{"compound": "Pd2As", "space_group": "Cmc21", "system": "r2SCAN structure, axes a < c < b", "method": "DFT (PBEsol)", "ballistic conductance per area (across the (111) plane) [×10¹⁵ S/m²]": 0.300}
{"compound": "Pt5SnP", "space_group": "P4/mmm", "system": "r2SCAN structure", "method": "DFT (PBEsol)", "remark": "the lattice has imaginary phonons at 295 K in one or more functionals", "ballistic conductance per area (across the (001) plane) [×10¹⁵ S/m²]": 0.476, "ballistic conductance per area (across the (100) plane) [×10¹⁵ S/m²]": 0.364, "ballistic conductance per area (across the (110) plane) [×10¹⁵ S/m²]": 0.397, "ballistic conductance per area (across the (101) plane) [×10¹⁵ S/m²]": 0.424, "ballistic conductance per area (across the (111) plane) [×10¹⁵ S/m²]": 0.419}
{"compound": "epsilon-hafnium(II) hydride", "space_group": "I4/mmm, No. 139", "system": "crystal structure from r2SCAN", "method": "r2SCAN + SOC", "ballistic conductance per area (across the (001) plane) [×10¹⁵ S/m²]": 0.339, "ballistic conductance per area (across the (100) plane) [×10¹⁵ S/m²]": 0.331, "ballistic conductance per area (across the (110) plane) [×10¹⁵ S/m²]": 0.314, "ballistic conductance per area (across the (101) plane) [×10¹⁵ S/m²]": 0.335, "ballistic conductance per area (across the (111) plane) [×10¹⁵ S/m²]": 0.331}
{"compound": "TlCu2S2", "space_group": "I4/mmm", "system": "r2SCAN structure", "method": "r2SCAN + SOC", "ballistic conductance per area (across the (001) plane) [×10¹⁵ S/m²]": 0.184, "ballistic conductance per area (across the (100) plane) [×10¹⁵ S/m²]": 0.424, "ballistic conductance per area (across the (110) plane) [×10¹⁵ S/m²]": 0.409, "ballistic conductance per area (across the (101) plane) [×10¹⁵ S/m²]": 0.412, "ballistic conductance per area (across the (111) plane) [×10¹⁵ S/m²]": 0.405}
{"compound": "Rh₆LaGe₄", "space_group": "P6̄m2, No. 187", "system": "crystal structure from r2SCAN", "method": "DFT (PBEsol)", "ballistic conductance per area (across the (0001) plane) [×10¹⁵ S/m²]": 0.406, "ballistic conductance per area (across the (10-10) plane) [×10¹⁵ S/m²]": 0.310, "ballistic conductance per area (across the (11-20) plane) [×10¹⁵ S/m²]": 0.313, "ballistic conductance per area (across the (10-11) plane) [×10¹⁵ S/m²]": 0.370}
{"compound": "1T-iridium ditelluride", "system": "crystal structure from r2SCAN", "method": "r2SCAN + SOC", "remark": "without dispersion, so weakly bound layers or chains may lie too far apart", "ballistic conductance per area (across the (0001) plane) [×10¹⁵ S/m²]": 0.364, "ballistic conductance per area (across the (10-10) plane) [×10¹⁵ S/m²]": 0.513, "ballistic conductance per area (across the (11-20) plane) [×10¹⁵ S/m²]": 0.518, "ballistic conductance per area (across the (10-11) plane) [×10¹⁵ S/m²]": 0.463}
{"compound": "Li2AuSb", "space_group": "F-43m", "system": "r2SCAN structure", "method": "DFT (PBEsol)", "remark": "the lattice has imaginary phonons at 295 K in one or more functionals", "ballistic conductance per area (across the (001) plane) [×10¹⁵ S/m²]": 0.135, "ballistic conductance per area (across the (110) plane) [×10¹⁵ S/m²]": 0.128, "ballistic conductance per area (across the (111) plane) [×10¹⁵ S/m²]": 0.124}
{"compound": "PdHg", "space_group": "P213", "system": "r2SCAN structure", "method": "LAK", "ballistic conductance per area (across the (001) plane) [×10¹⁵ S/m²]": 0.558, "ballistic conductance per area (across the (110) plane) [×10¹⁵ S/m²]": 0.557, "ballistic conductance per area (across the (111) plane) [×10¹⁵ S/m²]": 0.567}